Simulation summary

## InGaAlAs3 in Cm
HSE06@PBE results
calculated band gap: 1.22 eV

## SnWO5 in Cc
HSE06@PBE results
calculated band gap: 3.47 eV

## MgZnSe2 in R3m, P = 3 GPa
HSE06@PBE results
calculated band gap: 2.85 eV

## InAlPAs in Pmm2, +4.5% shear strain between [100] and [001]
DFT-PBEsol results
calculated band gap: 0.93 eV

## In2GaAlP2As2 in Cm
HSE06@PBE results
calculated band gap: 1.28 eV

## ilmenite-type MnGeO3 in R-3
DFT-PBEsol results
calculated band gap: 0.95 eV

## Ge2SbGaTe5 in P3m1, +1.5% (0001) biaxial strain
rSCAN results
calculated band gap: 0.00 eV

## WO3 in P-421m, +1.5% uniaxial strain parallel to [110]
HSE06@PBE results
calculated band gap: 3.06 eV
lab value: unstrained WO3 (phase not stated): band gap 2.8 eV (orthorhombic)

## NbW2Mo3C6 in P3m1
RPBE results
calculated band gap: 0.00 eV

## W2Mo2S7Te in P3m1, +0.75% biaxial strain in the (0001) plane
DFT (LDA) results
calculated band gap: 0.18 eV

## Al2PAs in R3m, +0.5% (0001) biaxial strain
DFT-PBE results
calculated band gap: 1.44 eV

## GeSe2 in Ibam
PBE+D3(BJ) results
calculated band gap: 0.58 eV
lab value: GeSe2 (amorphous): optical gap 2.18 eV (298 K, Tauc gap)

## CuZnPb2O6 in R3
DFT-PBE results
calculated band gap: 0.00 eV

## FeTaSe4, 2D slab
DFT-PBE results
calculated band gap: 0.00 eV

## Sc4YN5 in I4/mmm, -1% uniaxial strain parallel to [001]
DFT (LDA) results
calculated band gap: 0.00 eV

## w-BN in P63mc
GW (G0W0 from LDA) results
calculated band gap: 7.01 eV
lab value: BN (hexagonal, P63/mmc): band gap 5.9 eV

## TiCoPtAl in Pmmm, -0.8% (001) biaxial strain
DFT-PBEsol results
calculated band gap: 0.00 eV

## LaAs in P63/mmc, P = 1 GPa
DFT (LDA) results
calculated band gap: 0.00 eV

## YAlO3 in R-3c
hybrid DFT (HSE06) results
calculated band gap: 6.76 eV

## wurtzite AlSb, -3% (0001) biaxial strain
HSE06@PBE results
calculated band gap: 1.40 eV
lab value: unstrained AlSb (zincblende, F-43m): band gap 1.58 eV (300 K)

## InAl5N6 in Cm
DFT (r2SCAN) results
calculated band gap: 3.19 eV

## SnGe7Si4 in P3m1, ε_biax = +3% in the (0001) plane, all other strains zero
DFT-PBEsol results
calculated band gap: 0.00 eV

## LuAlZr2O7 in Imma
r2SCAN0 results
calculated band gap: 3.59 eV

## CoPdPt2Ni4 in Pmmm
DFT (LDA) results
calculated band gap: 0.00 eV